Calculated properties

WAl (Cmmm) by DFT-PBEsol -> density 11.59 g/cm^3, mean distance to the closest neighbouring atom 2.685 Å, a 3.226 Å, b-axis length 4.362 Å, cell parameter along the c axis 4.294 Å, average nearest-neighbor distance at the 14-coordinate Al site 2.878 Å